First-principles data

We ran DFT (PBEsol) on a neutral vacant Ga site (site 4 of 4) in ordered GaSe$_{0.25}$S$_{0.75}$ [Pm, #6] (32 atoms/cell) and found that its mean outward NN displacement Δr around the defect is 0.025 angstrom and its maximum change in position of a host atom is 0.849 angstrom.
We ran r2SCAN meta-GGA on a neutral vacant Mg site (site 1 of 4) in AsBi$_{3}$Ca$_{2}$Mg$_{4}$ [P3m1, #156] (30 atoms/cell) and found that its mean outward NN displacement Δr around the defect is -0.110 angstrom and its maximum change in position of a host atom is 0.200 angstrom.
We ran DFT (PBE) on a neutral In-on-Ca antisite defect in As$_{2}$CaIn$_{2}$ [P6$_{3}$/mmc, #194] (30 atoms/cell) and found that its mean outward NN displacement Δr around the defect is -0.035 angstrom and its maximum change in position of a host atom is 0.037 angstrom.
We ran DFT (PBE) on a neutral Ta-on-Pb antisite defect in AlO$_{6}$Pb$_{2}$Ta [P4/mmm, #123] (30 atoms/cell) and found that its mean outward NN displacement Δr around the defect is -0.027 angstrom and its maximum change in position of a host atom is 0.452 angstrom.
We ran PBE+D3(BJ) on a neutral vacant Se site (site 3 of 3) in S$_{5}$Se$_{3}$Ta$_{2}$W$_{2}$ [Cm, #8] (24 atoms/cell) and found that its mean outward NN displacement Δr around the defect is -0.144 angstrom and its maximum change in position of a host atom is 0.199 angstrom.
When a neutral vacant Pt site (site 2 of 3) in IrPt$_{7}$ [Cmmm, #65] (32 atoms/cell) is calculated with DFT (PBEsol), the mean outward NN displacement Δr around the defect is -0.053 angstrom and the maximum change in position of a host atom is 0.098 angstrom.
We ran DFT (PBE) on a neutral vacant Hf site (site 1 of 3) in CHf$_{2}$N [C2/m, #12] (24 atoms/cell) and found that its mean outward NN displacement Δr around the defect is 0.099 angstrom and its maximum change in position of a host atom is 0.166 angstrom.
When a neutral vacant Sc site in InN$_{3}$ScY [I4mm, #107] (30 atoms/cell) is calculated with r2SCAN meta-GGA, the mean outward NN displacement Δr around the defect is 0.237 angstrom and the maximum change in position of a host atom is 0.374 angstrom.
When a neutral Se-on-Cd antisite defect (site 3 of 4) in Cd$_{6}$Se$_{5}$Te [R3, #146] (24 atoms/cell) is calculated with DFT (PBEsol), the mean outward NN displacement Δr around the defect is 0.041 angstrom and the maximum change in position of a host atom is 0.177 angstrom.
When a neutral In-on-Ga antisite in Y2GaInN4 [R-3m] (32-atom cell) is calculated with r2SCAN meta-GGA, the mean outward NN displacement Δr around the defect is 0.064 angstrom and the maximum change in position of a host atom is 0.064 angstrom.
We ran DFT (PBE) on a neutral vacant Mg site (site 2 of 2) in GeMg$_{2}$O$_{6}$Ti [R3, #146] (40 atoms/cell) and found that its mean outward NN displacement Δr around the defect is 0.137 angstrom and its maximum change in position of a host atom is 0.195 angstrom.
When a neutral O vacancy (5-fold site) in CsH2PO4 [P21/m] (32-atom cell) is calculated with r2SCAN meta-GGA (remark: doubtful: the cell's symmetry or starting geometry may have kept it from a lower structure), the mean outward NN displacement Δr around the defect is -0.097 angstrom and the maximum change in position of a host atom is 0.274 angstrom.
We ran r2SCAN meta-GGA on a neutral vacant Au site in purple plague (gold dialuminide) [Fm$\bar{3}$m, #225] (24 atoms/cell) and found that its mean outward NN displacement Δr around the defect is -0.092 angstrom and its maximum change in position of a host atom is 0.092 angstrom.
We ran r2SCAN meta-GGA on a neutral Hf-on-Ge antisite defect (site 1 of 2) in Ge$_{2}$HfO$_{8}$Sn [C2, #5] (24 atoms/cell) and found that its mean outward NN displacement Δr around the defect is 0.203 angstrom and its maximum change in position of a host atom is 0.390 angstrom.
We ran DFT (PBE) on a neutral vacant N site (next to 2 Ge and 1 Si) in ordered Ge$_{1.5}$Si$_{1.5}$N$_{4}$ [P$\bar{6}$, #174] (28 atoms/cell) and found that its mean outward NN displacement Δr around the defect is 0.131 angstrom and its maximum change in position of a host atom is 0.811 angstrom.
We ran DFT (PBE) on a neutral vacant N site in GeN$_{4}$Si$_{2}$ [I$\bar{4}$2d, #122] (28 atoms/cell) and found that its mean outward NN displacement Δr around the defect is -0.062 angstrom and its maximum change in position of a host atom is 0.108 angstrom.